{"compound": "ScMo5", "space_group": "Cmmm", "system": "neutral Sc vacancy, 36-atom cell, Sc-rich", "method": "r2SCAN+SOC", "formation energy [eV]": 3.58}
{"compound": "La2YSb2", "space_group": "#127", "system": "neutral V_Sb, pure-element reservoirs, 30-atom supercell", "method": "r2SCAN", "formation energy [eV]": 4.03}
{"compound": "Pb3SnTe4", "space_group": "Cmmm", "system": "neutral Pb vacancy (site 2 of 2), 32-atom cell, from the pure elements", "method": "SCAN+rVV10", "remark": "doubtful: it includes the strain energy of another functional's geometry", "formation energy [eV]": 1.67}
{"compound": "In3AlP2Sb2", "space_group": "#42", "system": "neutral V_Sb, pure-element reservoirs, 32-atom supercell", "method": "PBEsol", "formation energy [eV]": 1.92}
{"compound": "Y5ZrSb6", "space_group": "#12", "system": "neutral V_Y (site 2 of 3), pure-element reservoirs, 36-atom supercell", "method": "PBEsol", "remark": "doubtful", "formation energy [eV]": 3.93}
{"compound": "Ti2Rh9Cu", "space_group": "#123", "system": "neutral V_Rh (site 1 of 4), pure-element reservoirs, 48-atom supercell", "method": "PET-MAD-S 1.6 (machine-learned potential)", "formation energy [eV]": 1.84}
{"compound": "La2VPt3Si4", "space_group": "P-4m2", "system": "neutral Si-on-Pt antisite (5-fold site), 30-atom cell, from the pure elements", "method": "r2SCAN", "formation energy [eV]": 1.81}
{"compound": "KCdCO3F", "space_group": "#188", "system": "neutral V_Cd, pure-element reservoirs, 42-atom supercell", "method": "r2SCAN", "formation energy [eV]": 5.78}
{"compound": "SrLaIr", "space_group": "#156", "system": "neutral La_Ir, pure-element reservoirs, 27-atom supercell", "method": "GAM", "remark": "doubtful: it includes the strain energy of another functional's geometry", "formation energy [eV]": 1.59}
{"compound": "Y6AlSb2", "space_group": "P-62m", "system": "neutral Al-on-Sb antisite, 27-atom cell, from the pure elements", "method": "HSE06", "remark": "doubtful: it includes the strain energy of another functional's geometry", "formation energy [eV]": 2.04}
{"compound": "Ti3Ta2Nb2Ru7", "space_group": "Pm", "system": "neutral Ta vacancy (site 1 of 2), 28-atom cell, from the pure elements", "method": "SevenNet-l3i5 (machine-learned potential)", "formation energy [eV]": 1.34}
{"compound": "Sn5C3Ge2", "space_group": "#156", "system": "neutral V_Ge (site 1 of 2), pure-element reservoirs, 30-atom supercell", "method": "LAK", "remark": "doubtful: it includes the strain energy of another functional's geometry", "formation energy [eV]": -1.42}